Simulation summary

| Compound | System | Functional | Remark | Result |
|---|---|---|---|---|
| perovskite-phase BaSnO$_{3}$ | (111) film at -2% biaxial strain, space group R-3m | r2SCAN+rVV10 | not checked against measurements | energy of the strained cell relative to the stress-free cell 61.8 meV per formula unit; average in-plane normal stress (positive in tension) -7.2 GPa |
| rutile TiO2 | (101) film strained 50% of the way to the lattice of RuO2, space group P21/c | r2SCAN+rVV10 | not checked against measurements | energy of the strained cell relative to the stress-free cell 3.8 meV per formula unit; average in-plane normal stress (positive in tension) -2.6 GPa; in-plane film strain due to the basal lattice mismatch (positive if tensile) -1.29 %; film in-plane strain set through cell parameter c (positive in tension) 2.63 % |
| layered Ruddlesden-Popper perovskite Sr$_{4}$Ti$_{3}$O$_{10}$ | (001) film clamped to the lattice of SrVO3, space group Cmce | LDA | not checked against measurements | energy of the strained cell relative to the stress-free cell 151.4 meV per formula unit; average in-plane normal stress (positive in tension) -6.1 GPa; ε$_{biaxial}$ (positive in tension) -1.89 % |
| Ba-substituted perovskite SrTiO$_{3}$ (3 Ba on Sr sites per 4 formula units) | lowest arrangement found, (111) film at -2% biaxial strain, space group Pm | r2SCAN+rVV10 | not checked against measurements; for one orientation of the dopants | energy of the strained cell relative to the stress-free cell 52.3 meV per formula unit; average in-plane normal stress (positive in tension) -7.4 GPa |
| TiO$_{2}$:Al (rutile, 2 Al_Ti + 1 V_O in 16 f.u.) | lowest arrangement found, (100) film clamped to the lattice of RuO2, space group P1 | PBEsol | not checked against measurements; the rutile cell can't hold a distortion that may lower it | energy of the strained cell relative to the stress-free cell 79.9 meV per formula unit; average in-plane normal stress (positive in tension) 6.2 GPa; in-plane film strain due to the basal lattice mismatch (positive if tensile) -2.48 %; film in-plane strain set through cell parameter c (positive in tension) 5.49 % |
| perovskite-phase SrHfO$_{3}$ | (001) film at +1% biaxial strain, space group Pnma | PBEsol | not checked against measurements | energy of the strained cell relative to the stress-free cell 13.0 meV per formula unit; average in-plane normal stress (positive in tension) 3.1 GPa |
| perovskite-phase SrTiO$_{3}$ | (111) film at -0.5% biaxial strain, space group P-1 | LDA | not checked against measurements | energy of the strained cell relative to the stress-free cell 3.3 meV per formula unit; average in-plane normal stress (positive in tension) -1.8 GPa |
| perovskite-phase CaHfO$_{3}$ | (001) film at +1% biaxial strain, space group P21/m | r2SCAN+rVV10 | not checked against measurements | energy of the strained cell relative to the stress-free cell 14.6 meV per formula unit; average in-plane normal stress (positive in tension) 3.6 GPa |
| Ba-substituted perovskite SrTiO$_{3}$ (4 Ba on Sr sites per 8 formula units) | one quasi-random cell, (001) film at -3% biaxial strain, space group P42mc | PBEsol | not checked against measurements; for one orientation of the dopants | energy of the strained cell relative to the stress-free cell 75.1 meV per formula unit; average in-plane normal stress (positive in tension) -7.0 GPa |
| TiO$_{2}$:Al (rutile, 2 Al_Ti + 1 V_O in 16 f.u.) | lowest arrangement found, (001) film at -2% biaxial strain, space group Fmm2 | LDA | not checked against measurements; the rutile cell can't hold a distortion that may lower it | energy of the strained cell relative to the stress-free cell 26.0 meV per formula unit; average in-plane normal stress (positive in tension) -7.2 GPa |
| rutile-phase TiO$_{2}$ with 1 substitutional Sn on the Ti sublattice per 8-formula-unit supercell | (110) film clamped to the lattice of MoO2, space group Cm | PBEsol | not checked against measurements | energy of the strained cell relative to the stress-free cell 193.6 meV per formula unit; average in-plane normal stress (positive in tension) -12.1 GPa; in-plane film strain due to the basal lattice mismatch (positive if tensile) 4.82 %; film in-plane strain set through cell parameter c (positive in tension) -6.74 % |
| TiO$_{2}$ (rutile) | (100) film strained 50% of the way to the lattice of SnO2, space group Pnn2 | LDA | not checked against measurements | energy of the strained cell relative to the stress-free cell 85.9 meV per formula unit; average in-plane normal stress (positive in tension) 10.1 GPa; in-plane film strain due to the basal lattice mismatch (positive if tensile) 1.90 %; film in-plane strain set through cell parameter c (positive in tension) 4.67 % |
| Ba-substituted perovskite SrTiO$_{3}$ (1 Ba on Sr sites per 4 formula units) | (001) film at -1% biaxial strain, space group Cmm2 | LDA | not checked against measurements; for one orientation of the dopants | energy of the strained cell relative to the stress-free cell 12.4 meV per formula unit; average in-plane normal stress (positive in tension) -3.4 GPa |
| TiO$_{2}$ (rutile) | (101) film strained 50% of the way to the lattice of WO2, space group P1 | LDA | not checked against measurements | energy of the strained cell relative to the stress-free cell 42.7 meV per formula unit; average in-plane normal stress (positive in tension) 8.3 GPa; in-plane film strain due to the basal lattice mismatch (positive if tensile) 3.38 %; film in-plane strain set through cell parameter c (positive in tension) -2.81 % |
| perovskite-phase SrSnO$_{3}$ | (110) film at -2% biaxial strain, space group Pnma | LDA | not checked against measurements | energy of the strained cell relative to the stress-free cell 42.4 meV per formula unit; average in-plane normal stress (positive in tension) -5.9 GPa |
| rutile TiO2 | (101) film at -1% biaxial strain, space group P21/c | r2SCAN+rVV10 | not checked against measurements | energy of the strained cell relative to the stress-free cell 7.8 meV per formula unit; average in-plane normal stress (positive in tension) -4.2 GPa |